{"formula": "TiSiC₂", "sg": "P3m1", "case": "external pressure of 6 GPa", "xc": "DFT (PBEsol)", "volume [Å³ per atom]": 11}
{"formula": "SrAl2Se4", "sg": "I422", "case": "on the lattice of CaAl2Se4", "xc": "PBE0", "computed smallest direct gap [eV]": 4.896}